- LuZrGa4 (Imm2): DFT-r2SCAN volume 18 Å³ per atom
- Cs8Co3MnW2Re2N14 (P1): DFT-r2SCAN share of the equilibrium shape on its main form of face 56 %
- Pd2RhSbTe2 (Pnma): DFT-r2SCAN energy above competing phases 100 meV/atom, states at Fermi level 0.55 per eV per atom
- BaSr2VO5 (I4/mcm): DFT-r2SCAN formation energy -3.0 eV per atom
- ScGa2AlO6 (Pna2_1): PBE0, of the electrons alone, at long wavelengths refractive index 1.876, birefringence 0.006
- Ba2AuO3 (C2/m): G₀W₀@r²SCAN (with r²SCAN's spin-orbit coupling added) calculated least direct gap by G0W0 with spin-orbit coupling 3.16 eV, calculated excess of the least direct gap over the band gap by G0W0 with spin-orbit coupling 0.43 eV
- Re3MnGa2Al2Si4 (P4mm), (100) surface, no spin: DFT-r2SCAN work function 4.2 eV
- Cd2Zn2PSeSBr (Pc): DFT-r2SCAN shear modulus 18 GPa, Young's modulus 49 GPa
- Gd3LuPa4O16 (P-4m2): DFT-r2SCAN formation energy -4.0 eV per atom
- P-Cu2WS4, (001) face: DFT-r2SCAN surface energy 0.0 J/m²
- MgZr2N (R-3m): DFT-r2SCAN shear modulus 41 GPa, Young's modulus 107 GPa
- ordered Ga0.25Al0.75Sb (I-42m), (102) face: DFT-r2SCAN surface energy 0.6 J/m²
- Cs2Mg8SbAs5 (P4/mmm): DFT-r2SCAN density 3.54 g/cm³, energy above competing phases 20 meV/atom, cohesive energy 2.78 eV/atom
- Fe10GaB3 (Fm-3m): DFT-r2SCAN density 7.29 g/cm³, energy above competing phases 103 meV/atom, cohesive energy 4.95 eV/atom, states at Fermi level 0.41 per eV per atom
- Ti6RhGa (P4/mmm): DFT-r2SCAN formation energy -0.3 eV per atom
- CoAlO3 (R-3): r²SCAN+U formation energy -2.3 eV per atom
- In7As5Te3 (R3m): r²SCAN+rVV10 bulk modulus 46 GPa
- HfWSi (Pnma): DFT-r2SCAN shear modulus 119 GPa, Young's modulus 301 GPa
- Ta7C8 (Fm-3m): DFT-r2SCAN density 12.94 g/cm³, energy above competing phases 205 meV/atom, cohesive energy 8.18 eV/atom, states at Fermi level 0.20 per eV per atom
- Nd5CdTe4 (I4/m): r²SCAN+rVV10 shear modulus 30 GPa, Young's modulus 78 GPa
- ordered K0.5Na0.5Si (I4_1/acd): DFT-r2SCAN net magnetic moment 0.0 μB per atom
- AlTaO4 (I-4m2): DFT-r2SCAN bulk modulus 198 GPa
- MgHf3O (Pm-3m), (100) face: r²SCAN+rVV10 surface energy 1.7 J/m²
- Al2V4O9 (P-3c1): DFT-HSE06 calculated least direct gap 2.38 eV, density 4.66 g/cm³, energy above competing phases 30 meV/atom